First-principles data

With transition-state theory on rev-vdW-DF2//r2SCAN+rVV10, we obtain for Mo(CO)6 adsorbed on a full inhibitor layer of 1,2,4-triazole (bound by triazole → C2H3N3*; 2.7 per nm²) on bare (110) face of tungsten (1.48 nm² cell) (remark: not checked against measurements; with estimated vibrations) an Arrhenius E_des for intact molecular desorption at 250 °C of 0.69 eV, a log10 of the first-order rate constant for molecular desorption in s⁻¹ at 150 °C of 11.3 and a log10 of the first-order rate constant for molecular desorption in s⁻¹ at 250 °C of 12.9.